{"compound": "Ir2VO7 (iridium vanadium oxide)", "space_group": "No. 14", "method": "r2SCAN+rVV10", "heat of formation [eV/atom]": -1.45}
{"compound": "MgMnSn", "space_group": "F-43m", "method": "r2SCAN meta-GGA", "heat of formation [eV/atom]": -0.06}
{"compound": "CaNi2", "space_group": "P6/mmm", "system": "(10-11) surface, no spin", "method": "r2SCAN meta-GGA", "surface energy γ [J/m²]": 1.28}
{"compound": "TiCoGe (titanium cobalt germanide)", "space_group": "No. 62", "method": "r2SCAN meta-GGA", "ρ_calc [g/cc]": 7.25, "E_compound − E_competing phases [meV/atom]": 7, "energy of cohesion [eV/atom]": 5.00, "DOS at the Fermi level [per eV per atom]": 0.49}